DFT results

Within TM, MgYAgCu [F-43m, cubic] is found to have a computed band gap of 0.00 eV.